Simulation summary

Crystal & System & Functional & Remark & Result \\
\hline
amorphous InGaZnO4 of low density (5.24 g/cm³) & O atom (neighbours Zn at 1.92 Å (which has 3 O), Ga at 1.92 Å (4 O), Zn at 1.99 Å (4 O); 2.44 Å from the defect) at an O vacancy holding one H (charge +1; as H on metal; the missing O was bonded to 2 Ga and 1 Zn; nearest metals Ga at 1.8 Å, Ga at 2.1 Å, Zn at 2.7 Å, In at 3.6 Å and In at 3.9 Å) & HSE06 ΔSCF on r²SCAN geometries & not checked against measurements; a learned potential made the glass; without the cell's charged background, about 0.2 eV higher per unit of positive charge & XPS chemical shift ΔE_b of the O 1s level relative to its mean in the defect-free film 0.23 eV \\
bare CoSi2(111) slab whose topmost trilayer is Si–Co–Si & O atom (bonded to C, and to Si of the surface) of intact adsorbed CF3COOH, θ = 0.91 nm⁻² & r²SCAN ΔSCF on r²SCAN+rVV10 geometries & not checked against measurements; at best metastable, as a reacted form is lower & O 1s XPS chemical shift referenced to O bonded to C in the free CF3COOH molecule after addition of the adsorbate-free surface's work function -2.29 eV; O 1s XPS shift due to initial-state effects, relative to C-bound O in CF3COOH vapor, after adding the work function of the surface without adsorbate 0.92 eV; O 1s BE shift due to final-state effects, referenced to O bound to C in CF3COOH vapor (WF of the adsorbate-free surface added to the BE) -3.21 eV \\
SiO2/Si(001) & O atom (bonded to 2 Si at 1.61 to 1.63 Å with an angle of 144°; 3.9 Å from the defect's centre; 1.8 Å into the amorphous SiO2 from the interface) at a Si dangling bond (backed by three Si, a model of the Pb1 centre) with N in place of the Si (charge 0; 1.2 Å into the Si from the interface) in a stack & r²SCAN ΔSCF on HSE06 geometries & atoms' shifts narrowly missed their lab check; one small model of the interface & ΔBE(O 1s) vs. the interior mean of defect-free amorphous SiO2 -0.65 eV \\
bare h-La2O3(0001) & surface O atom (bonded to 6 La; 1.9 Å below the adsorbate-free surface's top heavy atom) beside the adsorbed product of the step Hf(NMe2)4 → Hf(NMe2)3* + NMe2*, θ = 0.83 nm⁻² & HSE06 ΔSCF on r²SCAN+rVV10 geometries & its lab check passed, but had no case like this; the substrate's O line converged slowly; the product may have lower forms; a little less sure, as it converged slowly & ΔE_B(O 1s) relative to the substrate line -0.19 eV \\